Computed values

SevenNet-0 (machine-learned potential) run on AuBi₃ in P4/mmm, no. 123, pressurized to 4 GPa finished: cell volume per atom = 30.1 Å^3/atom
GGA-PBE run on Sc2Ta2Al3GaSi4 in C2 finished: lattice constant a = 9.108 Å, lattice constant b = 8.620 Å, lattice parameter c = 5.074 Å, ρ_calc = 5.961 g cm⁻³, nearest-neighbor distance averaged over all atoms = 2.678 Å, β (conventional cell) = 91.32 deg